Calculated properties

Q: What does DFT (r2SCAN) give for a (101) slab of marcasite-type OsAs2 (As termination above Os)?
A: The work function is 4.98 eV.

Task: estimate the r²SCAN with HSE06 band edges result for N on O's site in Ba3Al(BO3)3 (R-3) (site 18f at 0.03 0.89 0.13, in the growth that favours it most).
Answer: formation energy with Fermi level at valence band top (charge +1) 1.82 eV, formation energy with Fermi level at valence band top (charge 0) 2.38 eV and formation energy with Fermi level at valence band top (charge -1) 5.09 eV

Q: What does hybrid DFT (HSE06) give for Ga on Zn's site next to Li on Zn's site in wurtzite ZnO (P63mc) (remark: Li_Zn probably holds its hole too weakly here)?
A: The binding energy (positive if they attract) (Ga_Zn(+1) + Li_Zn(-1) → Ga_Zn–Li_Zn(0)) is 0.54 eV.

Q: What does hybrid DFT (HSE06) give for the (001) surface of CaSi2B2O8 (P-1) (ending in O over O and O, from the bulk band edges)?
A: The ionization energy is 8.62 eV.

Task: estimate the r²SCAN with HSE06 band edges result for S vacancy in NdEr3S6 (P21/m) (site 2e at 0.48 0.25 0.11, in the growth that favours it most) (remark: further charges may be stable).
Answer: formation energy with Fermi level at valence band top (charge +2) -1.67 eV, formation energy with Fermi level at valence band top (charge +1) -0.03 eV and formation energy with Fermi level at valence band top (charge 0) 1.73 eV

Task: estimate the DFT (r2SCAN) result for a (100) slab of BaGa2B2O7 (Cmcm) (a half-occupied layer of BaO termination above B, from the bulk band edges).
Answer: electron affinity 1.18 eV

Q: What does DFT (r2SCAN) give for a (041) slab of MnPd7 (Cmmm) (MnPd7 termination above MnPd7)?
A: The surface energy is 1.52 J/m².

Q: What does DFT (r2SCAN) give for a self-trapped hole (STH) in MgCuP (Pnma) (remark: no self-trapped carrier was found)?
A: The trapping energy is 0.00 eV.

Task: estimate the DFT (r2SCAN) result for the (101) surface of Ba3TiO5 (I4/mcm) (ending in half a plane of O over O and Ba, from the bulk band edges).
Answer: electron affinity 1.10 eV

Task: estimate the PBE0 result for C_Si-V_Si in α-quartz SiO2 (remark: C_Si–v_Si(0) may not be converged; the host may rearrange around C_Si–v_Si(-1); C_Si–v_Si can rearrange into a lower defect).
Answer: transition level above valence band (0/-1) 4.32 eV

Q: What does hybrid DFT (HSE06) give for a (010) slab of CsSbF4 (Pbam) (2 F termination above a half-occupied layer of Sb and 2 F, from the bulk band edges)?
A: The electron affinity is 1.91 eV.

Task: estimate the r²SCAN with HSE06 band edges result for the point defect Cu_Zr in NaCuZrS3 (Cmcm) (remark: further charges may be stable).
Answer: transition level above valence band (-2/-3) 0.81 eV and transition level below conduction band (-2/-3) 0.59 eV

Task: estimate the hybrid DFT (HSE06) result for Be_Ga-Mg_Ga in GaN (remark: the host may rearrange around Be_Ga–Mg_Ga(+1)).
Answer: transition level above valence band (+1/-1) 0.38 eV and transition level below conduction band (+1/-1) 2.82 eV

Task: estimate the r²SCAN with HSE06 band edges result for the point defect C_O in orthorhombic LaRhO3 (Wyckoff 4c, x = 0.48, y = 0.25, z = 0.6) (remark: further charges may be stable).
Answer: emission width at 300 K (hole capture at charge 0) 0.36 eV

Q: What does PBE0 give for Si_N-O_i in β-Si3N4 (remark: Si_N–O_i can rearrange into a lower defect; the host may rearrange around O_i(-2))?
A: The binding energy (positive if they attract) (Si_N(+1) + O_i(-2) → Si_N–O_i(-1)) is 3.26 eV and the binding energy (positive if they attract) (Si_N(-1) + O_i(-2) → Si_N–O_i(-3)) is -0.03 eV.

Q: What does r²SCAN+rVV10 with HSE06 band edges give for the point defect V_Zn in MgZnSe2 (Cm) (Wyckoff site 2a, (x, y, z) = (0.75, 0, 0.25), atomic chemical potentials minimizing the defect formation energy)?
A: The formation energy with Fermi level at valence band top (charge +2) is 1.54 eV, the formation energy with Fermi level at valence band top (charge 0) is 2.69 eV, the formation energy with Fermi level at valence band top (charge -1) is 3.00 eV and the formation energy with Fermi level at valence band top (charge -2) is 4.61 eV.